Crystal & Symmetry & System & Method & Remark & Substitution energy [eV] \\
\hline
NbCoGe & F-43m & W substituting for Nb, 1 in 8 & SevenNet-l3i5 (machine-learned potential) & - & 1.3 \\
NbW$_3$S$_6$Se$_2$ & Imm2 & W-site vanadium (next to 6 S), 1 out of 6 & PET-OMat-S (machine-learned potential) & doubtful: it includes the strain energy of another functional's geometry & 0.1 \\
IrCoNi$_2$Al$_4$ & R-3m & Ir-site Ru, 1 out of 4 & r²SCAN & - & 0.3 \\
In2Ga2Al3Sb7 & Imm2 & Zn substituting for Al (site 1 of 2), 1 in 6 & r²SCAN & - & 0.6 \\
BaLaSi2 & P21/m & Lu substituting for Ba, 1 in 8 & PET-MAD-S 1.6 (machine-learned potential) & - & 0.6 \\
Rh6Al2B & Fm-3m & Sn substituting for Al, 1 in 8 & r2SCAN+SOC & doubtful & 0.6 \\
α-NiMoO4 & C2/m & Cr substituting for Ni (site 2 of 2), 1 in 4 & PBEsol & - & -2.3 \\
Ag$_2$Cu$_5$Al$_5$ & P3m1 & Ag-site Au (next to 9 Ag and 3 Cu), 1 out of 8 & MACE-MPA-0 (machine-learned potential) & - & -0.2 \\
MgGa & Cmcm & Mg-site Pb, 1 out of 12 & vdW-DF-cx & doubtful: it includes the strain energy of another functional's geometry & 0.8 \\
Zn$_2$HfO$_4$ & Imma & Zn-site Sb (4-fold site), 1 out of 8 & PBEsol & - & 3.1 \\
La2CuZn4Ga3 & C222 & In substituting for Zn (site 3 of 3), 1 in 12 & AM05 & doubtful: it includes the strain energy of another functional's geometry & -0.1 \\
Ag5In3 & Cmmm & Pt substituting for Ag (site 1 of 3), 1 in 20 & PBEsol & doubtful & -0.5 \\
Mg2CdZn2Te5 & I-4m2 & Ag substituting for Mg, 1 in 10 & PET-MAD-S 1.6 (machine-learned potential) & - & 2.1 \\
Pd$_{13}$Te$_3$ & Fd-3m & Te-site P (site 1 of 2), 1 out of 6 & PBEsol & - & -0.9 \\
ordered Sc$_{0.875}$Ga$_{0.125}$N & C2/m & N-site C (site 2 of 4), 1 out of 24 & PBEsol & - & 4.0 \\
L12 TaIr$_3$ & Pm-3m & Ta-site Cd, 1 out of 8 & PET-OMAD-S (machine-learned potential) & - & 3.1 \\